N12-SX gives the (11-20) surface plane of rhombohedral CdAl4As4Se (R3m) (film thickness 4.0 Å) a calculated minimum vertical band gap of 2.812 eV.
PBEsol predicts that a neutral Ru-on-Al antisite (site 4 of 6) in Ru3IrCu2Al6 (P4mm) (48-atom cell) has a density of states within about 0.4 eV of the Fermi energy of 0.498 states/eV per atom.
r²SCAN predicts that a neutral vacancy on the zinc sublattice (V_Zn) in tetragonal Ca2ZnNSb (P4/mmm) (30-atom supercell) has a density of states within about 0.4 eV of the Fermi energy of 0.227 states/eV per atom.
r²SCAN predicts that the (100) surface plane of tetragonal SrScPt2Zn (I-4m2) (film thickness 6.3 Å) has a mean nearest-neighbor separation of 2.700 Å, a film thickness t from the outermost nuclear positions of 4.155 Å and a minimum nearest-neighbour distance of 2.545 Å.
r²SCAN predicts that tetragonal Cd2Sn2Se3Te (P4mm) has a mean atomic volume of 26.5 Å³ per atom.
HISS gives tetragonal La2Sc2Bi2P (I4/mmm) a density of states within about 0.4 eV of the Fermi energy of 0.644 states/eV per atom.
HSE06 predicts that the (010) surface plane of monoclinic Bi2Te2Se (P2_1/m) (film thickness 10.8 Å) (remark: doubtful: the cell's symmetry or starting geometry may have kept it from a lower structure) has a calculated minimum vertical band gap of 0.754 eV. As measured, bulk Bi2Te2Se (R-3m) has a band gap of 0.3 eV.
v2-sregTM gives Hf2WTiC4 (R3m) a density of states within about 0.4 eV of the Fermi energy of 0.246 states/eV per atom.
OFR2 gives neutral hydrogen in an interstitial position (H_i) in tetragonal VSi2 (I4/mmm) (27-atom cell, V-rich growth conditions) (remark: doubtful: it includes the strain energy of another functional's geometry) a formation enthalpy of 0.38 eV.
PBEsol gives tetragonal Ta3Nb4Rh (P4/mmm) a mean atomic volume of 17.1 Å³ per atom.
r²SCAN gives a neutral vacancy on the aluminum sublattice (V_Al) (site 1 of 3) in triclinic Ag7Al3 (P1) (30-atom supercell) a density of states within about 0.4 eV of the Fermi energy of 0.277 states/eV per atom.
HSE03 gives a neutral Se vacancy (next to 1 Pb and 5 Sn) in PbSn4Se5 (C2/m) (30-atom cell) a calculated maximum gap around the Fermi energy of 0.351 eV and a calculated energy of the lowest unoccupied state relative to the highest occupied state of 0.351 eV.
HSE06 predicts that a (110) film of PdSn (about 10 Å thick, with Pb for the outermost Sn) has a calculated Eg of 0.00 eV.
HSE06 gives orthorhombic Pt3Ge2 (Cmcm) a density of states within about 0.4 eV of the Fermi energy of 0.304 states/eV per atom.
PBEsol predicts that a neutral gallium self-interstitial (Ga_i) in rhombohedral Ga6Ge5 (R-3c) (44-atom cell, Ga-rich growth conditions) has a formation enthalpy of 1.54 eV.
PBEsol predicts that a neutral boron self-interstitial (B_i) in tetragonal V5B2Ge (I4/mcm) (relative to the pure elements, supercell of 32 atoms) has a formation enthalpy of 1.36 eV.
r²SCAN predicts that the (10-10) surface plane of hexagonal Y2PdAs2 (P6_3mc) (film thickness 14.7 Å) has a calculated Eg of 0.00 eV.
r²SCAN gives a neutral Pd-on-Sc antisite in LaScPd2 (P4/mmm) (32-atom cell) a density of states within about 0.4 eV of the Fermi energy of 0.734 states/eV per atom.
HSE06 predicts that cesium on the rubidium site (Cs_Rb) in tetragonal RbK2TeH (P4/mmm) (doped with 25% cesium) has a calculated maximum gap around the Fermi energy of 3.357 eV and a calculated energy of the lowest unoccupied state relative to the highest occupied state of 3.357 eV.
r2SCAN+SOC gives the (10-10) surface plane of trigonal Ta2Mo (P-3m1) (film thickness 11.9 Å) a work function of 4.04 eV.
PBEsol predicts that cobalt on the iron site (Co_Fe) in tetragonal FePd5Sb (P4/mmm) (site fraction 1/4) has a substitutional energy of 0.67 eV.
PBEsol predicts that a neutral carbon self-interstitial (C_i) in orthorhombic La2CN3Cl (Cmmm) (relative to the pure elements, supercell of 28 atoms) has a formation enthalpy of 2.13 eV.
r²SCAN gives antimony on the germanium site (Sb_Ge) (site 4 of 5) in monoclinic ordered Ge2.5Si1.5C3 (Cm) (site fraction 1/15) a substitutional energy of 2.32 eV.
HISS gives MnRh2Al (Fm-3m) a calculated Eg of 0.00 eV.